Calculated properties

Cs2Sn(NH2)6 (P-3); r2SCAN+rVV10; average self-force constant of Cs 42 N/m; average self-force constant of Sn 344 N/m; average self-force constant of N 551 N/m; average self-force constant of H 256 N/m
BaAu2SiS4 (I222); r2SCAN+rVV10; average self-force constant of Ba 48 N/m; average self-force constant of Au 116 N/m; average self-force constant of Si 286 N/m; average self-force constant of S 155 N/m
β-LiAsSe2; r2SCAN; average self-force constant of Li 17 N/m; average self-force constant of As 146 N/m; average self-force constant of Se 92 N/m
monoclinic palladium diselenide; r2SCAN; average self-force constant of Pd 158 N/m; average self-force constant of Se 129 N/m
Ba2CrSbO6 (Fm-3m); r2SCAN+U; average self-force constant of Ba 140 N/m; average self-force constant of Cr 248 N/m; average self-force constant of Sb 538 N/m; average self-force constant of O 171 N/m
OsPS (P2_1/c); r2SCAN; average self-force constant of Os 408 N/m; average self-force constant of P 254 N/m; average self-force constant of S 279 N/m
SrLaAgS3 (P21/m); r2SCAN+rVV10; average self-force constant of Ag 57 N/m; average self-force constant of Sr 70 N/m; average self-force constant of La 123 N/m; average self-force constant of S 91 N/m
La2CoFeO6 (R-3); r2SCAN+U; average self-force constant of La 172 N/m; average self-force constant of Co 423 N/m; average self-force constant of Fe 266 N/m; average self-force constant of O 172 N/m
ordered Ga0.25Al0.75N (Pm); r2SCAN; average self-force constant of Ga 317 N/m; average self-force constant of Al 347 N/m; average self-force constant of N 338 N/m
Sr2Cu2O5 (Pbam); r2SCAN; average self-force constant of Sr 115 N/m; average self-force constant of Cu 271 N/m; average self-force constant of O 136 N/m
monazite samarium phosphate; r2SCAN; average self-force constant of Sm 205 N/m; average self-force constant of P 1023 N/m; average self-force constant of O 342 N/m
La2WN4 (Fddd); r2SCAN; average self-force constant of La 157 N/m; average self-force constant of W 792 N/m; average self-force constant of N 230 N/m